{"compound": "α-cristobalite SiO2(101) with 4.9 single silanols per nm²", "system": "reaction Ge-O-H* + Hf(NMe2)4 → Ge-O-Hf(NMe2)3* + HNMe2 (next cycle's ligand exchange; following O-H* + GeCl4 → O-GeCl3* + HCl and then O-GeCl3* + H2O → O-GeCl2(OH)* + HCl and then O-GeCl2(OH)* + H2O → O-GeCl(OH)2* + HCl and then O-GeCl(OH)2* + H2O → O-Ge(OH)3* + HCl; the grafted Ge is bonded to one O of the surface), 1.63 nm² cell", "method": "HSE06-D3(BJ)//r2SCAN+rVV10", "remark": "r2SCAN+rVV10 missed its lab check on barriers; a barrierless path may exist; a lower path may exist", "forward reaction barrier from the adsorbed state [eV]": 0.31, "apparent barrier referenced to separated reactants [eV]": -1.11, "Eb,rev referenced to the adsorbed products [eV]": 0.07}
{"compound": "Si(100)-(2×1) slab fully Cl-capped at the dimers, one Cl per dimer atom", "system": "etch step (*Si)GeCl3 + HCl(g) → *SiH + GeCl4(g) (HCl breaking the last Ge-Si back bond; once the site has reacted with 2 Cl2; Ge in place of the reacting Si atom), 1.18 nm² slab cell", "method": "r2SCAN+rVV10", "remark": "this method missed its lab check on barriers; includes the strain of a crowded layer", "activation energy from an intermediate [eV]": 0.61, "energy of the TS referenced to the separated reactants [eV]": 0.09, "reverse barrier height referenced to the adsorbed products [eV]": 2.60}